DFT results

melilite-type MnBa2Ge2O7
functional: r2SCAN+U
B/G: 2.48
longitudinal elastic wave velocity (vl): 4.98 km s⁻¹
transverse wave speed cT: 2.55 km s⁻¹
mean sound velocity vm: 2.86 km s⁻¹
θ_Debye: 333 K
theoretical minimum κL: 0.86 W m⁻¹ K⁻¹